With PBEsol on r²SCAN geometries, we obtain for one impact of a neutral 25 eV Xe atom on Si(100)-(2×1), with one Cl on each dimer atom (incident along the normal, aimed at a point 0.1 Å from the highest Si atom, on a line that passes 0.75 Å from Cl 1.9 Å above the top and 0.10 Å from Si at the top, slab at 0 K, at the moment of the greatest force on the projectile) (remark: not checked against measurements; one trajectory, not a mean) a potential energy V (zero for the slab at rest with the projectile far away) of 5.86 eV.